Computed values

transition-state theory on r2SCAN+rVV10 gives the reaction [C2H3O2]* + Ru(C6H6)(chd) → [C2H3O2]Ru(C6H6)* + chd (Ru(C6H6)(chd) = (benzene)(1,3-cyclohexadiene)ruthenium) at a full inhibitor layer of acetic acid (bound by AcOH + OH* → C2H3O2* + H2O; 3.4 per nm²) on amorphous SiO<sub>2</sub> with 4.1 OH per 100 Å² of surface (1.45 nm² cell, gas at 10 Pa) (remark: not checked against measurements; from a constrained structure, not a true saddle; one patch of a glass that a learned potential made; the products lie above the transition state; the slab has a lower form; with estimated vibrations) a log10 of the net turnover frequency in s⁻¹ at 150 °C, neglecting competing reactions of -29.8, a log10 of the net turnover frequency in s⁻¹ at 250 °C, neglecting competing reactions of -24.4 and a log10 of the net turnover frequency in s⁻¹ at 350 °C, neglecting competing reactions of -20.7.